crystal & symmetry & case & lab value & functional & remark & result \\
\hline
Na2TaNbN4 & C2/m & - & - & PBE & doubtful & directionally averaged hole effective mass (harmonic mean) 0.339 m0 \\
Sn3GeSe4 & Pm & +1% biaxial strain in the (001) plane & - & rev-vdW-DF2 & - & directionally averaged hole effective mass (harmonic mean) 0.366 m0; elastic strain energy 1.237 meV atom⁻¹; average in-plane stress (σ_xx + σ_yy)/2 (tensile > 0) 0.795 GPa \\
cubic SrTiO3 & Pm-3m, no. 221 & ε = +2% along [001], all other strain components zero & - & LDA & doubtful & directionally averaged hole effective mass (harmonic mean) 1.186 m0 \\
GaAl3O6 & R-3, no. 148 & -1% uniaxial strain parallel to [11-20] & - & PBEsol & doubtful & directionally averaged hole effective mass (harmonic mean) 1.897 m0 \\
InGaO3 & R3c, no. 161 & +1.5% uniaxial strain parallel to [0001] & - & r2SCAN & doubtful & directionally averaged hole effective mass (harmonic mean) 1.495 m0 \\
LaYSc2O6 & P4/mmm, no. 123 & - & - & r2SCAN & - & directionally averaged hole effective mass (harmonic mean) 0.735 m0 \\
LiGaSTe & R3m & - & - & MS2 & - & directionally averaged hole effective mass (harmonic mean) 0.332 m0 \\
K5Sr2As3 & I4/mmm, no. 139 & - & - & LDA & - & directionally averaged hole effective mass (harmonic mean) 0.478 m0 \\
β-Cu2HgI4 & I-42m & +1.2% uniaxial strain along [110] & - & LDA & doubtful: the gap is so narrow that the bands may be inverted & directionally averaged hole effective mass (harmonic mean) 0.324 m0 \\
WGeO4 & Pnna, no. 52 & (010) plane strained biaxially by +1%, remaining dimensions unchanged & - & r2SCAN & doubtful & directionally averaged hole effective mass (harmonic mean) 3.464 m0 \\
Li2BiNbO6 & R3 & - & - & PBE & doubtful & directionally averaged hole effective mass (harmonic mean) 2.411 m0 \\
SnGe2SiO8 & Imm2, no. 44 & - & - & vdW-DF-C09 & - & directionally averaged hole effective mass (harmonic mean) 1.328 m0 \\
Ca2PbHfO6 & I4/m, no. 87 & - & - & WC & doubtful & directionally averaged hole effective mass (harmonic mean) 4.604 m0 \\
Mg6ZnS7 & R-3m, no. 166 & - & - & mBJ & - & directionally averaged hole effective mass (harmonic mean) 1.020 m0 \\
Sn3S5Se & P3m1 & -1.5% biaxial strain in the (0001) plane & - & PBEsol & - & directionally averaged hole effective mass (harmonic mean) 0.476 m0 \\
Ti2SiO6 & C2, no. 5 & -2% uniaxial strain parallel to [001] & - & r2SCAN & doubtful & directionally averaged hole effective mass (harmonic mean) 2.148 m0 \\
ZrSiC2 & P63mc & +0.75% biaxial strain in the (0001) plane & - & LDA & - & directionally averaged hole effective mass (harmonic mean) 0.801 m0 \\
AlSb & - & - & hole mass = 0.4 m_e (mean value) & PBE & - & directionally averaged hole effective mass (harmonic mean) 0.174 m0 \\
ZrTi3O8 & C222, no. 21 & +3% uniaxial strain parallel to [001] & - & LDA & doubtful & directionally averaged hole effective mass (harmonic mean) 2.288 m0 \\
AsNbO4 & Pna21, no. 33 & +0.8% uniaxial strain parallel to [001] & - & PBEsol & doubtful & directionally averaged hole effective mass (harmonic mean) 5.447 m0 \\
ScYN2 & P2/m & - & - & r2SCAN & - & directionally averaged hole effective mass (harmonic mean) 0.364 m0 \\
B-Nb2O5 & C2/c & - & - & mBJ & - & directionally averaged hole effective mass (harmonic mean) 4.913 m0 \\
GeSi2N4 & P21/m, no. 11 & (010) plane strained biaxially by -1% & - & GFN1-xTB (tight binding) & - & directionally averaged hole effective mass (harmonic mean) 2.027 m0; elastic strain energy 2.646 meV atom⁻¹; average in-plane stress (σ_xx + σ_yy)/2 (tensile > 0) -3.626 GPa \\
TlGaTi2S6 & Pmm2, no. 25 & - & - & RPBE & doubtful: the gap is so narrow that the bands may be inverted & directionally averaged hole effective mass (harmonic mean) 0.693 m0 \\